Simulation summary

| crystal | symmetry | functional | remark | result |
|---|---|---|---|---|
| Li4Ni3Fe(PO4)4 | Pm | r2SCAN+U | - | m(Fe) 3.45 μB |
| Ti5Al2C2N | R-3m | DFT-r2SCAN | - | optical absorption per unit volume of a small spherical particle in water between 400 and 700 nm 13 μm²/μm³; optical absorption per unit volume of a small spherical particle in water between 700 and 1350 nm 5.5 μm²/μm³ |
| Hf-Pt-Zn compound Hf3Pt12Zn | P4/mmm | DFT-r2SCAN | - | average Bader volume of Hf 11.3 Å^3; average Bader volume of Pt 17.3 Å^3; average Bader volume of Zn 10.2 Å^3 |
| BaAu12 | I4/mmm | DFT-r2SCAN | metallic, and in good metals electrons carry most of the heat | B/G ratio 6.79; longitudinal elastic wave velocity (vl) 2.94 km/s; S-wave velocity VS 1.03 km/s; average sound velocity 1.17 km/s; ΘD 129 K; minimum lattice thermal conductivity κ_min 0.38 W/(m·K) |